{"compound": "HgIn4As5", "space_group": "I-4", "method": "r2SCAN meta-GGA", "E_f [eV per atom]": -0.23}
{"compound": "ZnIn6SbO12", "space_group": "R-3", "method": "r2SCAN meta-GGA", "r2SCAN electron-phonon resistivity at 300 K in the lowest-resistivity direction [uOhm cm]": 30.00, "resistivity anisotropy ρ_max/ρ_min (r2SCAN)": 1.06, "phonon-limited electrical resistivity at 77 K from the Ziman formula [uOhm cm]": 1.34, "r2SCAN phonon-limited TCR at 300 K [% per K]": 0.498, "r2SCAN Drude scattering time τ at 300 K [fs]": 22.0, "r2SCAN plasma frequency [eV]": 2.67}
{"compound": "Bi13Sb2", "space_group": "P-3m1", "method": "r2SCAN+rVV10", "density ρ [g cm⁻³]": 9.63, "energy relative to competing phases [meV/atom]": 59, "crystal binding energy relative to isolated atoms [eV per atom]": 2.52, "density of states at the Fermi level [per eV per atom]": 0.57}
{"compound": "GeSiTe3", "space_group": "P-3", "method": "r2SCAN+rVV10", "mean atomic volume [Å3/atom]": 33.4}